Calculated properties

Q: What does r2SCAN+rVV10 give for orthorhombic Cd2ZnGaSbTe3 (Pmn21, No. 31)?
A: The theoretical density is 5.73 g/cm³, the energy above the lowest-energy combination of other phases is 25 meV atom⁻¹ and the cohesive energy E_c is 2.63 eV atom⁻¹.